DFT results

## adsorbed S atom on suspended monolayer SnS with the puckered, black-phosphorus-like structure
hybrid DFT (HSE06) results
remark: an unsure charge correction; such values missed their lab check
(0/2+) defect level above the top of the valence band: 0.20 eV
(0/2+) defect level below the bottom of the conduction band: 2.03 eV
vacuum-referenced (+2/0) charge transition level: -5.01 eV

## an extra Bi atom in fluorosilicate glass (SiOF) with 7% F, mean over cells' lowest sites
DD-PBE0 on r²SCAN geometries results
remark: not checked against measurements; the glass is a bond-switching model
(2+/3+) defect level above the top of the valence band: 2.56 eV
(1+/2+) defect level above the top of the valence band: 4.13 eV
(0/1+) defect level above the top of the valence band: 5.90 eV
(1-/0) defect level above the top of the valence band: 8.92 eV